{"formula": "dissociative step AlH → Al + H with all species adsorbed on Al/Ni-terminated NiAl(110)", "xc": "harmonic transition-state theory on r2SCAN+rVV10//rev-vdW-DF2", "remark": "the same calculation in rev-vdW-DF2 missed its lab check on barriers", "log10 kf(200 °C) in s⁻¹": 6.2, "log10 kf(300 °C) in s⁻¹": 7.4, "log10 kf(400 °C) in s⁻¹": 8.2, "log10(k_rev/s⁻¹) at 300 °C, per site at unit coverages": 10.4}